Calculations on BiLi₂K (Fm-3m) with HSE06 yield a calculated band gap of 1.20 eV. Calculations on La3BC3 (P4/mmm) with r2SCAN yield a density of 5.87 g/cm³, an energy above competing phases of 51 meV/atom and a states at Fermi level of 0.184 per eV per atom. Calculations on Co₄MgF₁₀ (C2) (element: Co) with PBEsol+U+V (U and V by linear response) yield a largest moment of an atom by PBEsol+U+V of 2.64 μB. Calculations on SrEuNi4P4 (P4/mmm) with r2SCAN yield an energy of formation of -0.92 eV per atom. Calculations on KLiMg2H6 (P-31m) with PBEsol, at 300 K with vibrations yield a volume at 300 K with vibrations by PBEsol of 14.66 Å³ per atom. Calculations on RbMo3Te3 (P63/m) with r²SCAN+rVV10 yield a volume of 27.6 Å³ per atom. Calculations on CoSiP (Pmn2₁) with r2SCAN yield a net moment of 0.05 μB per atom. With a fit to the RPA's screening (on r²SCAN's bands), we obtain for K2BaSrAs2 (P-6m2) an inverse range of the screening of 1.16 Å⁻¹. With r2SCAN, we obtain for Mn₂Li₄Sb₃ (Cc) an energy of formation of -0.51 eV per atom. With r²SCAN+rVV10, we obtain for TcK₂I₆ (P2₁/c) a largest altermagnetic splitting of 0.11 eV, a mean altermagnetic splitting of 0.015 eV and a lead of the best altermagnetic order over the best other of 0.7 meV per magnetic atom. Calculations on NiBa₂PoO₆ (Fm-3m) with r²SCAN+U yield a volume of 14.1 Å³ per atom. With r²SCAN+U, we obtain for CrMnNaF₆ (P4₂nm) a density of 3.58 g/cm³ and an energy above competing phases of 6 meV/atom. Measurements on CrMnNaF6 (P321) find a density of 3.52 g/cm³ (single crystal). With r2SCAN, we obtain for Os₂ThB₂ (Fddd) a bulk modulus of 223 GPa. With r²SCAN, from the elastic constants, we obtain for α-AlNaO₂ a longitudinal sound speed of a polycrystal of 8.99 km/s, a shear sound speed of a polycrystal of 5.44 km/s and a Debye temperature from the elastic constants of 842 K. Calculations on Sn₃InIr (P3₁21) with PBE yield a net moment of 0.00 μB per atom. With r2SCAN, we obtain for Ti5Ge3C (P63/mcm) a density of 6.01 g/cm³, an energy above competing phases of -7 meV/atom, a cohesive energy of 5.58 eV/atom and a states at Fermi level of 0.63 per eV per atom. Calculations on CuLi₄Cl₅ (P3m1) with r2SCAN yield a net moment of 0.00 μB per atom. With rev-vdW-DF2, we obtain for Hf₂SeS₃ (P-3m1) an energy to give off solid S of 1.55 eV per atom and a mass that the first step gives off as S of 4.5 %. Calculations on SnTl₄Se₂S₂ (P-1) with r2SCAN yield a density of 6.82 g/cm³, an energy above competing phases of 6 meV/atom and a cohesive energy of 3.01 eV/atom. Calculations on Co₂Li₂P₃O₁₁ (P1) with the learned potential PET-OMATPES, at its own relaxed structure and not DFT's yield a volume in a learned potential, at its own relaxed structure of 10.21 Å³ per atom, a formation energy in a learned potential, at its own relaxed structures of -2.106 eV per atom and an energy above rivals in a learned potential, at its own relaxed structures of 64 meV per atom. With r²SCAN+U, we obtain for Mn₂CoF₆ (C2/m) a largest atomic moment of 4.27 μB, a magnetisation of 0.00 T and a lead of parallel spins over the best other order of -14 meV per magnetic atom. With r2SCAN, we obtain for LiGe₂N₃ (Cmc2₁) a volume of 11.0 Å³ per atom. Calculations on NiLuGe₃ (Cmmm) with r2SCAN yield a density of 8.66 g/cm³, an energy above competing phases of 6 meV/atom, a cohesive energy of 4.65 eV/atom and a states at Fermi level of 0.25 per eV per atom. Calculations on Mn₃LiO₆ (P2/m) with r²SCAN+U yield a net moment of 1.00 μB per atom. With r2SCAN, we obtain for SnHfMn₂ (Fm-3m) a net moment of 1.47 μB per atom. With r2SCAN, we obtain for Rh2BeAl (P21) a density of 8.05 g/cm³, an energy above competing phases of 269 meV/atom, a cohesive energy of 5.23 eV/atom and a states at Fermi level of 0.54 per eV per atom. Calculations on CuLa₂RbS₆ (C2/m) with HSE06 yield a calculated least direct gap of 2.34 eV. With r2SCAN, we obtain for Cu₉Cs₁₀Cl₂₀ (P-1) (remark: the magnetic order is undecided) a largest atomic moment of 0.35 μB, a magnetisation of 0.01 T and a lead of parallel spins over the best other order of 0.0 meV per magnetic atom. With r²SCAN+rVV10, we obtain for Tl₃SbTeSe₂ (Cm) a net moment of 0.00 μB per atom. With r²SCAN+U, we obtain for HfCrF₆ (P-1) a bulk modulus of 9 GPa. Calculations on AlBeBC₂ (P2/m) with r2SCAN yield a density of 3.25 g/cm³, an energy above competing phases of 152 meV/atom and a cohesive energy of 5.82 eV/atom. Calculations on Sr3Mg3W2O12 (Ia-3d) with r2SCAN yield a volume of 13.2 Å³ per atom.